First-principles data

At the r²SCAN level, PtCuIn4 (I422) shows an e-ph resistivity at 300 K (I ∥ ab) of 13.30 μΩ·cm, a 300 K lattice-scattering resistivity along c of 15.46 μΩ·cm, a dimensionless electron–phonon coupling λ_el-ph of 0.590 and a conduction-electron mean free path at 300 K of 8.442 nm. According to r²SCAN, Sc3AgZn3Si2 (P-62m) has an e-ph resistivity at 300 K (I ∥ ab) of 33.33 μΩ·cm, a 300 K lattice-scattering resistivity along c of 15.44 μΩ·cm, a dimensionless electron–phonon coupling λ_el-ph of 0.134 and a conduction-electron mean free path at 300 K of 14.56 nm. At the r²SCAN level, C₃HfNbTa (P3̄m1, trigonal) shows an e-ph resistivity at 300 K (I ∥ ab) of 28.05 μΩ·cm, a 300 K lattice-scattering resistivity along c of 29.62 μΩ·cm, a dimensionless electron–phonon coupling λ_el-ph of 0.727 and a conduction-electron mean free path at 300 K of 4.292 nm. According to r²SCAN, ZrCu2Ga (P63/mmc) has an e-ph resistivity at 300 K (I ∥ ab) of 33.51 μΩ·cm, a 300 K lattice-scattering resistivity along c of 44.62 μΩ·cm, a dimensionless electron–phonon coupling λ_el-ph of 0.447 and a conduction-electron mean free path at 300 K of 4.942 nm. According to r²SCAN, Mg3Sc3Pt2 (P-62m) has an e-ph resistivity at 300 K (I ∥ ab) of 33.38 μΩ·cm, a 300 K lattice-scattering resistivity along c of 45.00 μΩ·cm, a dimensionless electron–phonon coupling λ_el-ph of 0.410 and a conduction-electron mean free path at 300 K of 4.816 nm. According to GGA-PBEsol, Ni₃Sc₂Y (P4/mmm, tetragonal) (using the YSc₂Pd₃ cell parameters) has an e-ph resistivity at 300 K (I ∥ ab) of 19.53 μΩ·cm, a 300 K lattice-scattering resistivity along c of 25.10 μΩ·cm, a dimensionless electron–phonon coupling λ_el-ph of 0.456 and a conduction-electron mean free path at 300 K of 4.526 nm. At the r²SCAN level, Ti₃Y (P6₃/mmc, hexagonal) (using the YZr₃ cell parameters) (remark: doubtful) shows an e-ph resistivity at 300 K (I ∥ ab) of 144.0 μΩ·cm, a 300 K lattice-scattering resistivity along c of 209.1 μΩ·cm, a dimensionless electron–phonon coupling λ_el-ph of 0.925 and a conduction-electron mean free path at 300 K of 1.299 nm. At the r²SCAN level, Al₃Ca₂Mg (R3̄m, rhombohedral) shows an e-ph resistivity at 300 K (I ∥ ab) of 11.14 μΩ·cm, a 300 K lattice-scattering resistivity along c of 17.23 μΩ·cm, a dimensionless electron–phonon coupling λ_el-ph of 0.382 and a conduction-electron mean free path at 300 K of 9.652 nm.